Calculations on a surface Ni atom (bonded to 4 Si, and to Cl of the adsorbate; 0.3 Å above the adsorbate-free surface's top heavy atom; one of 2 alike) beside reacted SnCl4 (split into Cl2Sn (on Ni and Si) and 2 × Cl (on Si)) on bare NiSi(010), in the setting Pnma, whose b is the shortest axis (coverage 0.89 per nm²) with PBEsol ΔSCF on r2SCAN+rVV10 geometries (remark: its lab check passed, but had no case like this; the thin slab distorts; the surface is metastable, as it has a lower form; its calibration, in a metal, may not carry over; other products may be lower) yield an EB(Ni 2p3/2) (EF = 0, calibrated to one experimental line) of 852.79 eV.

Calculations on a surface Ni atom (bonded to 6 Al and 4 Ni, and to Cl of the adsorbate; 0.1 Å below the adsorbate-free surface's top heavy atom) beside reacted SiH3Cl (split into SiH3 (on Ni) and Cl (on Al and Ni)) on bare NiAl(110) (coverage 1.08 per nm²) with r2SCAN ΔSCF on r2SCAN+rVV10 geometries (remark: its lab check passed, but had no case like this; other products may be lower) yield an EB(Ni 2p3/2) (EF = 0, calibrated to one experimental line) of 852.41 eV, a binding energy offset of the nickel 2p3/2 photoemission peak from the substrate's own peak of -0.46 eV, a Ni 2p3/2 initial-state shift vs. the substrate line of -0.32 eV and a core-hole screening contribution to the Ni 2p3/2 BE shift relative to the substrate signal of -0.14 eV.